{"formula": "Cd3BeSeTe3", "sg": "Pmm2", "xc": "HSE", "calculated band gap [eV]": 1.76}